the reaction HCl* → Cl* + H* on Al/Rh-terminated RhAl(110) precovered with 6.9 Cl per nm² (1.01 nm² cell) was studied in harmonic transition-state theory on rev-vdW-DF2 (remark: this method missed its lab check on clean surfaces' barriers; an adsorbed state may be short-lived), where its log10 kf(200 °C) in s⁻¹ equals 10.6, its log10 kf(300 °C) in s⁻¹ equals 11.1 and its log10 kf(400 °C) in s⁻¹ equals 11.4. Within harmonic transition-state theory on RPBE//rev-vdW-DF2, the reaction Ir(hfac)(CO)2* + O* → Ir(CF3C(O)CC(CF3)O)(CO)2* + OH* on Ir(100) (hfac: hexafluoroacetylacetonate) is found to have a log10 of the forward rate constant in site⁻¹ s⁻¹ at 200 °C and unit coverages of 1.4, a log10 of the forward rate constant in site⁻¹ s⁻¹ at 300 °C and unit coverages of 3.4, a log10 of the forward rate constant in site⁻¹ s⁻¹ at 400 °C and unit coverages of 4.9 and a 300 °C reverse rate constant per site at unit coverages, log10(k/s⁻¹) of 0.5. the reaction Ru(chd)(CO)2* → Ru(chd)(CO)* + CO* on Al/Ru-terminated RuAl(110) (chd: 1,3-cyclohexadiene) was studied in harmonic transition-state theory on rev-vdW-DF2 (remark: this method missed its lab check on barriers; no saddle was found on the path), where its log10 kf(200 °C) in s⁻¹ equals 11.8, its log10 kf(300 °C) in s⁻¹ equals 12.2, its log10 kf(400 °C) in s⁻¹ equals 12.4 and its 300 °C reverse rate constant per site at unit coverages, log10(k/s⁻¹) equals 9.6. the reaction SiH2Cl2* → SiH2Cl* + Cl* on Si-terminated IrSi(011) (axes b < a < c) precovered with 2.5 CH2CHCH2 per nm² (1.57 nm² cell) was studied in harmonic transition-state theory on r²SCAN+rVV10//rev-vdW-DF2 (remark: the same calculation in rev-vdW-DF2 missed its lab check on clean surfaces' barriers; DFT didn't follow the whole path), where its log10 kf(200 °C) in s⁻¹ equals 7.4, its log10 kf(300 °C) in s⁻¹ equals 8.0, its log10 kf(400 °C) in s⁻¹ equals 8.5, its 300 °C reverse rate constant per site at unit coverages, log10(k/s⁻¹) equals -5.4 and its base-10 logarithm of the reaction probability per incident gas molecule at 300 °C, if not blocked by the layer equals -4.6. Within harmonic transition-state theory on RPBE//rev-vdW-DF2, the reaction Zr(CH3NCH2)(N(CH3)2)* → Zr(N(CH3)2)* + CH3NCH2* on Al-terminated D023-ZrAl3(110) is found to have a log10 kf(200 °C) in s⁻¹ of 3.5, a log10 kf(300 °C) in s⁻¹ of 5.4, a log10 kf(400 °C) in s⁻¹ of 6.7 and a 300 °C reverse rate constant per site at unit coverages, log10(k/s⁻¹) of 10.3. Within harmonic transition-state theory on optB88-vdW//rev-vdW-DF2, the reaction Si2Cl6* → 2 SiCl3* on Si-terminated Mo3Si(110) precovered with 3.0 PF3 per nm² (1.35 nm² cell) (remark: the same calculation in rev-vdW-DF2 missed its lab check on clean surfaces' barriers; the layer rearranges into a higher form than its reference, and a lower one may exist; only an estimate, as no saddle converged; may be too fast, as any rise to the separated fragments isn't counted) is found to have a log10 kf(200 °C) in s⁻¹ of 5.5, a log10 kf(300 °C) in s⁻¹ of 6.7 and a log10 kf(400 °C) in s⁻¹ of 7.5. the surface reaction cyclo[CH2CH2CH2CH2CH2](ads) → cyclo[CH2CH2CH2CH2CH](ads) + H(ads) on CoSi2(110) with mixed Co/Si termination was studied in harmonic transition-state theory on RPBE//rev-vdW-DF2 (remark: the reactant is unbound in this method, so this means little), where its log10 kf(200 °C) in s⁻¹ equals 0.5, its log10 kf(300 °C) in s⁻¹ equals 2.5 and its log10 kf(400 °C) in s⁻¹ equals 3.9. Within harmonic transition-state theory on optB88-vdW//rev-vdW-DF2, the reaction Cu(iPr-amd)* + H* → Cu* + HiPr-amd* on Al/Cu-terminated η2-CuAl(001) (axes b < c < a) (HiPr-amd: N,N'-diisopropylacetamidine, iPr-amd: N,N'-diisopropylacetamidinate) (remark: the same calculation in rev-vdW-DF2 missed its lab check on barriers) is found to have a log10 of the forward rate constant in site⁻¹ s⁻¹ at 200 °C and unit coverages of -2.6, a log10 of the forward rate constant in site⁻¹ s⁻¹ at 300 °C and unit coverages of 0.1, a log10 of the forward rate constant in site⁻¹ s⁻¹ at 400 °C and unit coverages of 2.0 and a 300 °C reverse rate constant per site at unit coverages, log10(k/s⁻¹) of 3.5. Within harmonic transition-state theory on r²SCAN+rVV10//rev-vdW-DF2, the reaction Rh(cod)(Cp)* → Rh(cyclo[CCHCHCHCH])(cod)* + H* on Rh(211) precovered with 7.9 O per nm² (1.78 nm² cell, cod: 1,5-cyclooctadiene) (remark: the same calculation in rev-vdW-DF2 missed its lab check on clean surfaces' barriers; the surface itself rearranges; the layer rearranges into a higher form than its reference, and a lower one may exist; an adsorbate's ring lies on the surface, and has nearly left its metal; the slab's lower magnetic state isn't used; may be too fast, as any rise to the separated fragments isn't counted) is found to have a log10 kf(200 °C) in s⁻¹ of 3.6, a log10 kf(300 °C) in s⁻¹ of 5.5 and a log10 kf(400 °C) in s⁻¹ of 6.8. MoCl5* → MoCl4* + Cl* on Si-terminated tetragonal MoSi2(112) with 6.5 Cl/nm² preadsorbed (supercell area of 1.24 nm²) was studied in harmonic transition-state theory on r²SCAN+rVV10//rev-vdW-DF2 (remark: the same calculation in rev-vdW-DF2 missed its lab check on clean surfaces' barriers; the surface itself rearranges; the layer rearranges into a higher form than its reference, and a lower one may exist; an adsorbed state may be short-lived; the barrier may be far too high, as the path may not begin at the reactant's lowest pose; the saddle has no imaginary mode on a rigid slab; may include a further rebuilding of the surface; the saddle is mainly another motion than the bond's breaking; may be too fast, as any rise to the separated fragments isn't counted; further bonds break past the saddle), where its log10 kf(200 °C) in s⁻¹ equals -11.4, its log10 kf(300 °C) in s⁻¹ equals -7.7 and its log10 kf(400 °C) in s⁻¹ equals -5.1. Within harmonic transition-state theory on optB88-vdW//rev-vdW-DF2, *Al(CH3)3Cl → *Al(CH3)2Cl + *CH3 on the Al-terminated (100) facet of NiAl (remark: the same calculation in rev-vdW-DF2 missed its lab check on barriers; a bond is so stretched that an adsorbate may be little more than its pieces) is found to have a log10 kf(200 °C) in s⁻¹ of 11.1, a log10 kf(300 °C) in s⁻¹ of 11.3 and a log10 kf(400 °C) in s⁻¹ of 11.4. the reaction MoO2(acac)2* → MoO2(acac)* + acac* on Mo(110) precovered with 4.6 NH per nm² (1.75 nm² cell, acac: acetylacetonate) was studied in harmonic transition-state theory on optB88-vdW//rev-vdW-DF2 (remark: the same calculation in rev-vdW-DF2 missed its lab check on clean surfaces' barriers; only an estimate, as no saddle converged; may be too fast, as any rise to the separated fragments isn't counted), where its log10 kf(200 °C) in s⁻¹ equals -4.2, its log10 kf(300 °C) in s⁻¹ equals -1.0, its log10 kf(400 °C) in s⁻¹ equals 1.3 and its base-10 logarithm of the reaction probability per incident gas molecule at 300 °C, if not blocked by the layer equals 0.0. Within harmonic transition-state theory on r²SCAN+rVV10//rev-vdW-DF2, HCOOH* → HCOO* + H* on Ru(0001) already carrying 2.0 × 10¹⁴ CH2CHCHCH2/cm² (supercell area of 1.02 nm²) (remark: the same calculation in rev-vdW-DF2 missed its lab check on clean surfaces' barriers) is found to have a log10 kf(200 °C) in s⁻¹ of 13.0, a log10 kf(300 °C) in s⁻¹ of 13.1, a log10 kf(400 °C) in s⁻¹ of 13.1 and a 300 °C reverse rate constant per site at unit coverages, log10(k/s⁻¹) of 2.6. Within harmonic transition-state theory on RPBE//rev-vdW-DF2, the splitting of H2* into 2 H* on Al-terminated Al3Ta(110) with Cl precoverage of 8.6 per nm² (supercell area of 1.4 nm²) (remark: the surface itself rearranges; the layer has a lower arrangement that the search missed; may include a further rebuilding of the surface; the saddle is mainly another motion than the bond's breaking) is found to have a log10 kf(200 °C) in s⁻¹ of 0.5, a log10 kf(300 °C) in s⁻¹ of 2.2 and a log10 kf(400 °C) in s⁻¹ of 3.5. Within harmonic transition-state theory on optB88-vdW//rev-vdW-DF2, the reaction AlH2(iPr-amd)* → AlH2* + iPr-amd* on Al/Cu-terminated θ-CuAl2(101) (iPr-amd: N,N'-diisopropylacetamidinate) (remark: the same calculation in rev-vdW-DF2 missed its lab check on barriers) is found to have a log10 kf(200 °C) in s⁻¹ of 1.4, a log10 kf(300 °C) in s⁻¹ of 3.3, a log10 kf(400 °C) in s⁻¹ of 4.6, a 300 °C reverse rate constant per site at unit coverages, log10(k/s⁻¹) of 4.0 and a log10 of the reaction probability per gas-surface collision at 300 °C of -3.9. Within harmonic transition-state theory on r²SCAN+rVV10//rev-vdW-DF2, the reaction Al(C2H5)3* → Al(C2H5)2* + C2H5* on Al-terminated γ-TiAl(110) precovered with 7.3 Br per nm² (supercell area of 1.37 nm²) (remark: the same calculation in rev-vdW-DF2 missed its lab check on clean surfaces' barriers; the surface itself rearranges; the layer has a lower arrangement that the search missed; the saddle has no imaginary mode on a rigid slab; may include a further rebuilding of the surface; the saddle is mainly another motion than the bond's breaking; the slab's lower magnetic state isn't used; may be too fast, as any rise to the separated fragments isn't counted) is found to have a log10 kf(200 °C) in s⁻¹ of 6.4, a log10 kf(300 °C) in s⁻¹ of 7.5 and a log10 kf(400 °C) in s⁻¹ of 8.2. Within harmonic transition-state theory on r²SCAN+rVV10//rev-vdW-DF2, the reaction SiH4* → SiH3* + H* on Si-terminated NiSi2(111) precovered with 13.0 Ni per nm² (1.15 nm² cell) (remark: the same calculation in rev-vdW-DF2 missed its lab check on clean surfaces' barriers) is found to have a log10 kf(200 °C) in s⁻¹ of 12.0, a log10 kf(300 °C) in s⁻¹ of 12.2, a log10 kf(400 °C) in s⁻¹ of 12.4, a 300 °C reverse rate constant per site at unit coverages, log10(k/s⁻¹) of 7.1 and a log10 of the reaction probability per gas-surface collision at 300 °C of 0.0. the reaction SiH2I2* → SiHI2* + H* on Si-terminated C54-TiSi2(111) precovered with 8.8 Si per nm² (1.36 nm² cell) was studied in harmonic transition-state theory on rev-vdW-DF2 (remark: this method missed its lab check on clean surfaces' barriers), where its log10 kf(200 °C) in s⁻¹ equals 5.2, its log10 kf(300 °C) in s⁻¹ equals 6.5, its log10 kf(400 °C) in s⁻¹ equals 7.4, its 300 °C reverse rate constant per site at unit coverages, log10(k/s⁻¹) equals 1.1 and its log10 of the reaction probability per gas-surface collision at 300 °C equals -5.9. the reaction HfH(cyclo[CCHCHCHCH])Cp(NH)Cl* → HfHCp(NH)Cl* + cyclo[CCHCHCHCH]* on Hf/N-terminated HfN(100) was studied in harmonic transition-state theory on rev-vdW-DF2 (remark: this method missed its lab check on barriers; the saddle has no imaginary mode on a rigid slab), where its log10 kf(200 °C) in s⁻¹ equals -5.8, its log10 kf(300 °C) in s⁻¹ equals -2.6, its log10 kf(400 °C) in s⁻¹ equals -0.3 and its 300 °C reverse rate constant per site at unit coverages, log10(k/s⁻¹) equals 2.0. the surface reaction SiCl4_ad → SiCl3_ad + Cl_ad on Si-terminated NbSi2(10-12) in the presence of 6.5 coadsorbed Br per nm² (supercell area of 1.53 nm²) was studied in harmonic transition-state theory on r²SCAN+rVV10//rev-vdW-DF2 (remark: the same calculation in rev-vdW-DF2 missed its lab check on clean surfaces' barriers; the surface itself rearranges; the layer rearranges into a higher form than its reference, and a lower one may exist; DFT didn't follow the whole path; may be too fast, as any rise to the separated fragments isn't counted), where its log10 kf(200 °C) in s⁻¹ equals -21.2, its log10 kf(300 °C) in s⁻¹ equals -15.4, its log10 kf(400 °C) in s⁻¹ equals -11.3 and its base-10 logarithm of the reaction probability per incident gas molecule at 300 °C, if not blocked by the layer equals -28.2. Within harmonic transition-state theory on rev-vdW-DF2, the surface reaction NiHCl_ads + H_ads → NiCl_ads + H2_ads on Al-terminated Ni2Al3(10-11) (remark: this method missed its lab check on barriers; the saddle is only one stage's, and another may be higher; DFT didn't follow the whole path) is found to have a log10 of the forward rate constant in site⁻¹ s⁻¹ at 200 °C and unit coverages of 5.2, a log10 of the forward rate constant in site⁻¹ s⁻¹ at 300 °C and unit coverages of 6.7, a log10 of the forward rate constant in site⁻¹ s⁻¹ at 400 °C and unit coverages of 7.7 and a 300 °C reverse rate constant per site at unit coverages, log10(k/s⁻¹) of 10.0. the reaction Si3H8* → SiH3SiHSiH3* + H* on Si-terminated TaSi2(10-12) precovered with 7.9 CH3 per nm² (supercell area of 1.53 nm²) was studied in harmonic transition-state theory on RPBE//rev-vdW-DF2 (remark: the surface itself rearranges; the layer rearranges into a lower form than its reference; an adsorbed state may be short-lived; it may split as it lands; the layer has a lower arrangement that the search missed; the saddle has no imaginary mode on a rigid slab; counts from the reactant's rearranged layer; the top may be too high, as its layer is in a higher form than the reactant's; the saddle is mainly another motion than the bond's breaking; further bonds break past the saddle; the reactant is unbound in this method, so this means little), where its log10 kf(200 °C) in s⁻¹ equals -22.5, its log10 kf(300 °C) in s⁻¹ equals -17.0 and its log10 kf(400 °C) in s⁻¹ equals -13.2.